compound; symmetry; functional; computed band gap [eV]
La2OCl3; C2/m; HSE06; 1.76